DFT results

Compound & Symmetry & Theory & Remark & Result \\
\hline
NaNbSeS & P-6m2 & HSE06 & - & V/N 19 Å^3/atom \\
Zr$_{2}$GeO$_{2}$S & P4/nmm & r2SCAN & - & density ρ 5.99 g/cm^3; decomposition energy ΔE$_{d}$ (compound minus competing phases) 176 meV atom⁻¹; atomization energy per atom 6.33 eV/atom; D(E$_{F}$) 0.38 per eV per atom \\
Zr$_{2}$TaAlC$_{2}$ & P6$_{3}$/mmc & r2SCAN & - & density ρ 7.64 g/cm^3; decomposition energy ΔE$_{d}$ (compound minus competing phases) 41 meV atom⁻¹; atomization energy per atom 7.15 eV/atom; D(E$_{F}$) 0.39 per eV per atom \\
Ac$_{2}$CoSi & P$\bar{3}$m1 & r2SCAN+rVV10 & the magnetic order is undecided & total magnetic moment per atom 0.1 μ_B/atom \\